| Crystal | Space group | Case | Theory | Result |
|---|---|---|---|---|
| ordered Tl2S0.5Se0.5 | C2/m | -1.6% biaxial strain parallel to (010) | r²SCAN+rVV10 | mean atomic volume 30.1 Å3/atom |
| Cd2HgS2Se | R3m | - | DFT-PBEsol | E_form -0.46 eV per atom |